Compound	Symmetry	Case	Theory	Remark	Result
RhV3Nb2	P63/mmc	molybdenum-on-vanadium substitution (Mo_V), dopant: Mo, 5.56%	rev-vdW-DF2	-	electronic density of states near the Fermi level (within about 0.4 eV) 1.113 states/eV per atom
CoLa4Mg	F-43m	-	HSEsol	-	electronic density of states near the Fermi level (within about 0.4 eV) 0.812 states/eV per atom
Fe2Sc3Mg	P4/mmm	(110)-oriented surface, slab thickness = 4.4 Å	HSE06	doubtful: it includes the strain energy of another functional's geometry	surface formation energy 1.68 J/m2
Ta2MoN3	P-6m2	(11-20) surface, 5.8 Å film	HISS	-	electronic density of states near the Fermi level (within about 0.2 eV) 0.338 states/eV per atom
In3AgTi12	P4/mmm	cadmium-on-indium substitution (Cd_In) (site 2 of 2), 1 in every 6 substituted	r²SCAN	-	electronic density of states near the Fermi level (within about 0.4 eV) 1.255 states/eV per atom
Al5PtMg	P4/mmm	neutral magnesium-on-platinum antisite (Mg_Pt), 28-atom simulation cell	HSE06	-	electronic density of states near the Fermi level (within about 0.4 eV) 0.292 states/eV per atom
Al3Ga2BAs6	Cm	neutral aluminum interstitial (Al_i), 72-atom simulation cell, with respect to the elemental phases	PET-OMat-S (machine-learned potential)	-	formation energy 1.44 eV
L12 PdCo3	-	(111)-oriented surface, slab thickness = 4.1 Å	PBEsol+SOC	-	electronic density of states near the Fermi level (within about 0.2 eV) 1.229 states/eV per atom; highest spin magnetic moment among all atomic sites 1.848 Bohr magnetons; magnitude of the largest atomic orbital magnetic moment 0.091 Bohr magnetons